DFT results

| Crystal | Space group | Case | Functional | Result |
|---|---|---|---|---|
| potassium gold sulfide KAuS3 | C2/c, no. 15 | - | PET-OMat-S (machine-learned potential) | energy of formation -0.46 eV/atom |
| MoPt4 | I4/m | +0.5% biaxial strain in the (001) plane | PET-OMat-S (machine-learned potential) | energy relative to the unstrained cell 0.730 meV/atom; mean in-plane stress, positive in tension 1.477 GPa |
| Be1 Hg3 S2 Te2 | Cmm2, no. 35 | - | r²SCAN+SOC | energy of formation -0.33 eV/atom |
| LiTiPtTl intermetallic | F-43m, no. 216 | - | PBEsol | volume 16.0 Å³/atom |